monoclinic Sb2OTe2 (space group C2/m), nanosheet, 2 layers thick
functional: PBE+D3
direction-averaged hole mass m_h (harmonic mean): 0.497 m_e

face-centered cubic Ru, neutral lattice vacancy (v_Ru), supercell size: 27 atoms
functional: DFT (PBEsol)
density of states N(E) averaged over approximately E_F ± 0.4 eV: 1.056 states/eV per atom

cubic BaCl2 (space group Fm-3m), K substituting for Ba, 12.5% K
functional: rSCAN
remark: doubtful: the moment doesn't fit the electron count, so bands are partly filled on this k-mesh
calculated widest gap in the density of states around E_F: 5.919 eV
calculated gap between the highest occupied and lowest unoccupied levels: 0.000 eV

cubic palladium telluride (PdTe2) (space group Pa-3)
functional: r2SCAN+D3(BJ)+SOC
remark: doubtful: it includes the strain energy of another functional's geometry
formation energy: -0.29 eV atom⁻¹
experiment: PdTe2 (P-3m1): formation enthalpy -75.75 kJ/mol (298.15 K, solution calorimetry)